Calculated properties

We ran a collision-limit estimate on r²SCAN-D4//PBE0-D3(BJ) with Lindemann falloff on the gas-phase reaction Al(Me-amd)I2 → AlI2 + Me-amd (Me-amd: N,N'-dimethylacetamidinate) (remark: not checked against measurements) and found that its decadic logarithm of the maximum rate coefficient in s⁻¹ at 300 °C in 100 Pa of N₂ is -22.8.
When an O vacancy occupied by a single H atom in amorphous In-Ga-Zn-O (In:Ga:Zn = 3:2:1) (mean over 4 sites with 2 In + 2 Ga around the site) is calculated with HSE (remark: a learned potential made the glass; not checked against measurements; leaves out levels buried in the valence band; some of its traps are shallow in r2SCAN, and may ionise in a larger cell), the filled Kohn-Sham defect level relative to the conduction band minimum, charge -1 is -0.91 eV.